Simulation summary

With ωB97M-V/SMD//B3LYP-D4, we obtain for the aqueous oxidation of the Si-H bond of Si(OSiH3)3-H (a cluster model of silicon's native oxide) by HO2⁻ (3 additional explicit water molecules, 1 M etchant, stepwise oxidation) (remark: this method missed its lab check; probably too high, as this functional overestimates saddles with a long O-O bond) a TS2 free energy relative to the sum of the isolated reactants (H-O forms as Si-H and O-O break with H transfer, T = 25 °C) of 64.9 kJ mol⁻¹.